DFT results

* tetragonal Ta3W2Mo (1 1 0) [P4/mmm], 4.5 Å film: r2SCAN work function Φ 4.68 eV
* tetragonal SrIr2Si2 (1 0 0) [P4/nmm], 6.2 Å film: HSE06 (remark: doubtful) work function Φ 3.68 eV